Computed values

At the r²SCAN+rVV10 level, one triplet O2 molecule in organosilica glass (SiCOH) with equimolar CH3 and Si (model composition Si22C22O33H66) (one amorphous cell, at the diffusion path's bottleneck, nearest atom 2.02 Å from its center in the gas-free matrix, minimum penetrant–matrix distance O–H 2.43 Å) (remark: the glass is a bond-switching model; the search can miss sites where the gas takes an electron or reacts; a lower path may be missing) shows a hop distance over the barrier of 4.7 Å, a largest net host-atom displacement for the hop across the barrier of 1.4 Å, an energy barrier for that single jump from its higher-energy side at coarser settings of 0.14 eV and an activation energy for that single hop out of the deeper well (coarser computational settings) of 0.31 eV. At the rev-vdW-DF2 level, loss of one H atom from adsorbed CHNH to the surface, forming CNH* and H*, on Si-terminated Mo3Si(110) (remark: not checked against measurements) shows a reaction energy relative to isolated adsorbed species, without coadsorbate interactions of 0.73 eV.